Computed values

## Pd2Ni6Ge7Si (space group Pm)
r²SCAN results
volume per atom: 13.8 Å³/atom

## TiNb2N3 (space group C2/c, #15)
PW91 results
remark: doubtful: it includes the strain energy of another functional's geometry
relative energy vs. C2/m ordering: 6.461 meV atom⁻¹

## GaAl2BN4 (space group Pmm2, #25), at a pressure of 8 GPa
optB88-vdW results
hole effective mass m_h* harmonically averaged over directions: 1.095 m₀

## RuAsP (space group Pmn2_1, #31), -2.25% uniaxial deformation along [001], cell otherwise fixed
PET-MAD-S 1.6+D3(BJ) (machine-learned potential) results
lowest zone-centre optic mode frequency (negative when imaginary): 128.5 1/cm

## ZrMn6Sn6 (space group P6/mmm, #191)
GGA-PBEsol results
total magnetic moment per atom: 0.98 Bohr magnetons per atom

## KRb3Ni2O4 (space group Amm2, #38), -1.2% (001) biaxial strain
WC results
remark: doubtful: it includes the strain energy of another functional's geometry
strain energy: -4.715 meV atom⁻¹

## HfSiC2 (space group P3m1, #156)
PET-OMat-S (machine-learned potential) results
volume per atom: 13.3 Å³/atom

## Mn3Ni3Sn2 (space group Amm2, #38)
GGA-PBEsol results
density of states within about 0.2 eV of the Fermi energy: 0.882 states/eV per atom
spin polarization near the Fermi level: -7.95 %
max. atomic spin moment m_s: 2.259 Bohr magnetons